Simulation summary

With rev-vdW-DF2, we obtain for ethylcyclopentadienyl adsorbates on iridium (100) (slab area 1.86 × 10⁻¹⁴ cm² per cell) an electron work function at a surface coverage of 2.1 nm⁻² of 3.95 eV, a Δq_Bader per adsorbate (mean, negative for electron gain) at 2.1 nm⁻² of -0.25 e, an electron work function at a surface coverage of 2.7 nm⁻² of 3.75 eV and a Δq_Bader per adsorbate (mean, negative for electron gain) at 2.7 nm⁻² of -0.30 e.
With rev-vdW-DF2, we obtain for an ordered monolayer of the amine C8H19N (R-NH2 → RNH2*, R = octyl) on bare tetragonal SrTiO3(001), TiO2-ended (3.3 molecules per nm², 1 per cell) (remark: this kind of calculation missed its lab check) a molecular layer thickness, taken as the vertical distance from the uncoated surface's top atom to the layer's top atom, H not counted of 7.9 Å.
With r2SCAN+rVV10, we obtain for the reaction Te-O + H2O → Te-OH + H-O of one molecule with one Te-O bond in vitreous TeO2 (single typical site: bond length 1.86 Å, Te under attack with 4 O neighbors, departing O with 2 Te neighbors and a bond angle of 156°) (remark: this method missed its lab check on reaction energies; a learned potential made the glass) a reaction energy ΔE referenced to the isolated molecule and the bare glass, negative if favorable of 0.18 eV.
With GGA-PBEsol, we obtain for Ti randomly substituted for Rh in Rh (elemental rhodium) (Fm-3m, cubic) (c = 2.9/100 per lattice site) a crystal density of 12.5 g cm⁻³ and a (V − V_perfect)/V_perfect at equal number of lattice sites (uncertainty ≥ 0.5 pp) of 0.3 %.
With LAK on r2SCAN geometries, we obtain for an O atom (bonded to 2 In and 1 Ga; 2.90 Å from the defect) at interstitial H (charge +1; as a hydroxyl; nearest metals Ga at 2.4 Å, In at 2.6 Å, In at 2.7 Å, In at 2.9 Å and In at 3.1 Å) in non-crystalline In-Ga oxide of metal composition In:Ga = 3:1 (remark: such values missed their lab check; a learned potential made the glass) a C_Q (e²qQ/h) of ¹⁷O of 4.33 MHz.
Calculations on the reaction [CH3][N]1[SiH]2[N]([CH3])[C]12[CH3]* → cyclo[C(CH3)(NCH3)N(CH3)SiH]* on Ni/Si-terminated NiSi(010) (axes b < a < c) with rev-vdW-DF2 (remark: this method missed its lab check; a pose with a barely broken bond is lower; it probably has a faster way to split; further bonds break past the saddle; the top lies below the separated reactants or products) yield a forward activation barrier from the adsorbed reactant of 0.36 eV.
With rev-vdW-DF2, we obtain for SiCl3 on Si-terminated Mo3Si(110) with 8.9 O atoms per nm² preadsorbed (slab area 1.35 × 10⁻¹⁴ cm² per cell) (remark: this method missed its lab check on clean surfaces; the layer has a lower arrangement that the search missed) a ΔE_form with HCl, SiH4 and H2 gases as the energy reference of -2.83 eV.
Calculations on interstitial H near the SiO2/Ge(001) interface (1.0 Å into the amorphous SiO2 from interface 2, bonded to 1 O at charge +1, bonded to 1 O at charge -1, Fermi level at the VBM of Ge, against H2 molecules) with HSE06 (remark: one site in one model; includes a wider rearrangement of the stack; the H stays a proton, with its electrons on the stack's own atoms; not checked against measurements) yield a defect formation energy in charge state -1 of 1.23 eV.